Calculated properties

| Crystal | Space group | Case | Method | Remark | Surface energy [J/m²] |
|---|---|---|---|---|---|
| half-Heusler SnAuLu(110) | - | t_film = 11.6 Å | GGA-PBEsol | - | 1.42 |
| Zn2SSe | R3m | (11-20) surface, 7.9 Å film | Stillinger-Weber (force field) | - | 1.04 |
| GaAlScN₃(010) | #15 | t_film = 9.3 Å | r²SCAN | doubtful: it includes the strain energy of another functional's geometry | 1.98 |
| NbTiHfN₃(010) | #44 | t_film = 6.5 Å | r²SCAN | - | 1.56 |